Simulation summary

[HSE06] V_Ga near the interface of Si₃N₄ on polar Al₀.₂₅Ga₀.₇₅N surfaces, 5.8 Å into the Al₀.₂₅Ga₀.₇₅N from interface 1, the metal face, (0001), of Al₀.₂₅Ga₀.₇₅N against Si₃N₄, site bonded to 4 N (remark: one site in one model; a metastable level; the defect moves or rebonds away from this site; this method missed its lab check): thermodynamic charge transition level ε(+3/+2) referenced to the Al₀.₂₅Ga₀.₇₅N valence band maximum = 1.12 eV, E_CBM(Al₀.₂₅Ga₀.₇₅N) − ε(+3/+2) = 2.60 eV, thermodynamic transition level ε(+3/+2) relative to the valence band maximum of amorphous Si₃N₄ = 0.29 eV, separation between the amorphous Si₃N₄ conduction-band edge and the +3/+2 trap level, EC − Et = 4.15 eV, thermodynamic charge transition level ε(+2/+1) referenced to the Al₀.₂₅Ga₀.₇₅N valence band maximum = 1.01 eV, E_CBM(Al₀.₂₅Ga₀.₇₅N) − ε(+2/+1) = 2.71 eV
[HISS] nitrogen on the oxygen site near the Al₂O₃/Al₀.₂₅Ga₀.₇₅N(0001) interface, a-Al₂O₃/Al₀.₂₅Ga₀.₇₅N(0001) (Ga face) interface 1, site in the a-Al₂O₃ 0.7 Å from the interface, 2 Al + 1 Ga neighbours (remark: one site in one model; the glass itself may hold the carrier; the same calculation in HSE06 missed its lab check): thermodynamic charge transition level ε(+3/+2) referenced to the Al₀.₂₅Ga₀.₇₅N valence band maximum = 0.62 eV